Computed values

Crystal & Space group & Case & Theory & Quadrupole coupling eQVzz/h of ⁶⁹Ga [MHz] & Field-gradient asymmetry η & Net spin on the atom (in its Voronoi cell) [electrons] & Net s spin on the atom (in its PAW sphere) [electrons] & Net p spin on the atom (in its PAW sphere) [electrons] & Net d spin on the atom (in its PAW sphere) [electrons] \\
\hline
wurtzite GaN & P6$_3$mc & point defect $\mathrm{Ge_{N}}$, charge +1, spin 1, about C3v symmetry, nucleus: Ga with 3 N at 1.94 Å and 1 Ge at 2.26 Å, 2.26 Å from the atom with the most spin & DFT-HSE06 & -1.31 & 0.00 & -0.001 & -0.006 & -0.013 & 0.007 \\